## Ge₄As₇N (R3)
r2SCAN+rVV10 results
cell volume per atom: 19 Å³/atom

## AlBNP (Pmm2)
DFT-r2SCAN results
average DOS within approximately ±0.2 eV of the Fermi level: 0.150 states/eV per atom
mean magnitude of the group velocity on the Fermi surface: 8.857 10⁵ m/s